DFT results

At the GGA-PBEsol level, the (100) surface of LaCuGa3 (space group I4mm) (6.4 Å film) shows a surface energy σ of 1.3 J/m2.
At the LDA level, the (100) surface of Ni8SnAs2 (space group P-1) (4.1 Å film) shows a work function φ of 4.7 eV.
According to WC, P substituting for Te in AgHg2GaTe4 (space group I-42m) (1 in 16) (remark: doubtful: it includes the strain energy of another functional's geometry) has a ΔE$_{sub}$ of 0.5 eV.
According to r²SCAN+SOC, a lead atom occupying an indium lattice site (Pb$_{In}$) in InAu$_2$Hf$_2$ (space group P4$_2$/mnm, #136) (1 of 8 replaced) has a DOS near E$_F$ (about ±0.4 eV) of 0.513 states/eV per atom.
According to WC, the Ga$_4$CuPt(101) surface (space group P4/mmm, #123) (13.5 Å thick film) has a DOS near E$_F$ (about ±0.2 eV) of 0.372 states/eV per atom.
At the HSE level, a neutral vacancy on the indium sublattice (V$_{In}$) (site 4 of 4) in GaIn$_2$P$_2$As (space group Cm, #8) (36-site supercell) shows a calculated maximum bandgap in the neighbourhood of the Fermi energy of 0.477 eV, a calculated HOMO-LUMO energy gap ΔE$_{HL}$ of 0.000 eV and a maximum spin magnetic moment on a single atom of 0.459 Bohr magnetons.
At the r²SCAN+D3(BJ)-ATM+SOC level, the Ga$_4$InP$_2$Sb$_3$(11-20) surface (space group R3m, #160) (8.4 Å thick film) (remark: doubtful: it includes the strain energy of another functional's geometry) shows a surface energy σ of 0.7 J/m2.
According to HSE, the Ti$_2$Zr$_2$HfN$_5$(110) surface (space group I4mm, #107) (8.9 Å thick film) has a work function φ of 1.9 eV.
According to HISS, the anti-Ruddlesden-Popper Na$_4$OI$_2$(100) surface (9.3 Å thick film) has a calculated band-gap energy of 3.9 eV.
At the MACE-MPA-0 (machine-learned potential) level, YPdGa2Al4 (space group P4/mmm) shows a volume per atom of 18 Å³ per atom.
According to GGA-PBEsol, V$_{12}$Ge$_3$As (space group Fm-3, #202) has a DOS near E$_F$ (about ±0.4 eV) of 1.202 states/eV per atom and a formation energy referenced to the Pm-3n phases of V$_3$Ge and V$_3$As of -1.656 meV/atom.
According to r²SCAN, SrRhGeSi2 (space group I4mm) has a lattice parameter a of 4.282 Å and a lattice parameter c of 10.22 Å.
According to HSE, a cobalt atom occupying a magnesium lattice site (Co$_{Mg}$) in bridgmanite (MgSiO$_3$) (1 of 8 replaced) has a calculated maximum bandgap in the neighbourhood of the Fermi energy of 5.127 eV, a calculated HOMO-LUMO energy gap ΔE$_{HL}$ of 5.127 eV, a total magnetic moment per cell of 3 Bohr magnetons and a maximum spin magnetic moment on a single atom of 2.643 Bohr magnetons. In experiments on undoped MgSiO3 (enstatite, Pbca), the band gap is 8.8 eV (300 K, normal-incidence specular reflectance).
According to HSE, a cadmium atom occupying a magnesium lattice site (Cd$_{Mg}$) in Ga$_2$TiMg (space group P4/mmm, #123) (1 of 8 replaced) has a ΔE$_{sub}$ of 0.4 eV.
According to HSE, Zr$_2$HfCN$_2$ (space group I4/mmm, #139) has a calculated band-gap energy of 0.0 eV.
At the LDA level, an aluminum atom occupying a tin lattice site (Al$_{Sn}$) in SnZnCu$_2$S$_4$ (space group P-42c, #112) (1 of 4 replaced) shows a calculated maximum bandgap in the neighbourhood of the Fermi energy of 0.446 eV and a calculated HOMO-LUMO energy gap ΔE$_{HL}$ of 0.000 eV.
At the r²SCAN level, the (010) surface of CoNiCu4 (space group Cm) (7.4 Å film) (remark: doubtful) shows a surface energy σ of 2.0 J/m2.
At the LDA level, AlAgCo$_2$ (space group P-6m2, #187) shows a magnetic moment of 0.6 μ_B/atom.
According to HSE, Zr substituting for Ti in HfTi2B4 (space group Immm) (1 in 10) has a ΔE$_{sub}$ of 0.6 eV.
According to r²SCAN, a lead atom occupying an arsenic lattice site (Pb$_{As}$) (site 2 of 2) in Mo$_3$Cs$_2$As$_3$ (space group P-6m2, #187) (1 of 12 replaced) has a lattice parameter a of 10.94 Å, a lattice parameter c of 4.460 Å, an average distance from the impurity site to the 4 nearest atoms of 2.960 Å and a volumetric strain based on volume per atom of 1.851 %.
At the optB86b-vdW level, a sheet of PtPdSe4 (space group C2/m) (2 layers) shows a DOS near E$_F$ (about ±0.2 eV) of 0.277 states/eV per atom.
According to r²SCAN, a neutral vacancy on the zirconium sublattice (V$_{Zr}$) (next to 2 C and 1 O) in Zr$_4$CO (space group Pnc2, #30) (24-site supercell) has a mean outward relaxation of the nearest neighbours around the defect of 0.094 Å and a greatest distance moved by any host atom of 0.147 Å.
According to HSE, the beta-Ni$_4$Mo(101) surface (8.9 Å thick film) (remark: doubtful: it includes the strain energy of another functional's geometry) has a surface energy σ of 2.9 J/m2.
According to HSE, the Al$_4$CuAg(11-20) surface (space group P3m1, #156) (4.2 Å thick film) (remark: doubtful: the cells may differ in a second way, such as a distortion that only some of them made, so their differences needn't come from the stated change) has a work function φ of 4.2 eV.
According to HSEsol, the orthorhombic SnTi$_3$(010) surface (10.4 Å thick film) has a calculated band-gap energy of 0.0 eV.
According to r²SCAN, GaAlPtAg$_3$ (space group Pm, #6) has a formation energy of -0.2 eV atom⁻¹.
According to LAK, a cadmium atom occupying a titanium lattice site (Cd$_{Ti}$) in C15 Co$_2$Ti (1 of 8 replaced) (remark: doubtful: it includes the strain energy of another functional's geometry) has a ΔE$_{sub}$ of 1.8 eV.
According to r²SCAN, Al$_{15}$Ga$_6$SiP$_{20}$ (space group Cm, #8) has a lattice parameter a of 6.707 Å, a cell parameter along the b axis of 11.62 Å and a lattice parameter c of 22.33 Å.
According to r²SCAN+D4, a sheet of C3N2H4I (space group C2/m) (2 layers) has an ionisation energy of 5.8 eV.
According to SG4, a germanium atom occupying a tin lattice site (Ge$_{Sn}$) in SnSrO$_3$ (space group Imma, #74) (1 of 6 replaced) has a ΔE$_{sub}$ of 0.2 eV.
According to LDA, Al substituting for Si (site 1 of 4) in HfW2TiSi4 (space group Pm) (1 in 16) has a DOS near E$_F$ (about ±0.4 eV) of 0.519 states/eV per atom.
At the HISS level, the (11-20) surface of AuCoO2 (space group R-3m) (12.9 Å film) shows an ionisation energy of 5.0 eV.